{"formula": "SiCl4 adsorbed on Co/Si-terminated CoSi(100) precovered with 3.4 PF3 per nm²", "case": "1.17 nm² cell", "xc": "rev-vdW-DF2", "shortest Cl-Co distance (adsorbate Cl, surface Co) [angstrom]": 2.41, "maximum Cl-Si bond length within the adsorbate [angstrom]": 2.10}